Computed values

At the PBEsol level, the (100) surface of thallium nickelate in Pnma, No. 62 (slab thickness = 8.0 Å) shows a density of electronic states g(E) within roughly 0.2 eV on either side of the Fermi level of 0.373 states/eV per atom, a degree of spin polarisation around EF of -6.43 % and a largest single-site spin moment (m_max) of 0.511 Bohr magnetons.
At the r²SCAN+rVV10 level, the (110) surface of Ti4FeRh in P4/mmm (4.2 Å film) (remark: doubtful) shows a density of electronic states g(E) within roughly 0.2 eV on either side of the Fermi level of 1.264 states/eV per atom.
According to r²SCAN+rVV10, the (110) surface of Ti4WRu3 in P4/mmm (6.5 Å film) has a density of electronic states g(E) within roughly 0.2 eV on either side of the Fermi level of 0.985 states/eV per atom.
At the optB86b-vdW level, the (101̄0) surface of Mg₄Rh₂Ag₃ in P3̄m1, No. 164 (slab thickness = 7.7 Å) shows a density of electronic states g(E) within roughly 0.2 eV on either side of the Fermi level of 0.435 states/eV per atom.
According to HISS, the (110) surface of YSc₄Pd₅ in P4/mmm, No. 123 (slab thickness = 7.0 Å) has a density of electronic states g(E) within roughly 0.2 eV on either side of the Fermi level of 0.529 states/eV per atom.
At the vdW-DF3-opt2 level, the (101̄0) surface of Cu₅Al in P6̄2m, No. 189 (slab thickness = 11.5 Å) shows a density of electronic states g(E) within roughly 0.2 eV on either side of the Fermi level of 0.372 states/eV per atom.
According to LDA, the (110) surface of IrRhZnSn in F4̄3m, No. 216 (slab thickness = 11.0 Å) has a density of electronic states g(E) within roughly 0.2 eV on either side of the Fermi level of 0.474 states/eV per atom.
At the HSE06 level, CaAg4Zn2 in I4/mmm shows a density of electronic states g(E) within roughly 0.2 eV on either side of the Fermi level of 0.292 states/eV per atom.
At the r²SCAN level, FePd₃Au in C2/c, No. 15 shows a density of electronic states g(E) within roughly 0.2 eV on either side of the Fermi level of 0.576 states/eV per atom, a degree of spin polarisation around EF of -49.79 % and a largest single-site spin moment (m_max) of 3.547 Bohr magnetons.
At the r²SCAN+SOC level, the (001) surface of Zr₄CuSe₄S₄ in F4̄3m, No. 216 (slab thickness = 10.4 Å) shows a density of electronic states g(E) within roughly 0.2 eV on either side of the Fermi level of 0.303 states/eV per atom.
At the TM level, the (110) surface of Mg2YNi in Cmcm (11.1 Å film) shows a density of electronic states g(E) within roughly 0.2 eV on either side of the Fermi level of 0.750 states/eV per atom.
According to PBEsol, the (100) surface of MoCo₂Ni in I4̄m2, No. 119 (slab thickness = 3.5 Å) has a density of electronic states g(E) within roughly 0.2 eV on either side of the Fermi level of 1.373 states/eV per atom, a degree of spin polarisation around EF of -15.85 % and a largest single-site spin moment (m_max) of 1.327 Bohr magnetons.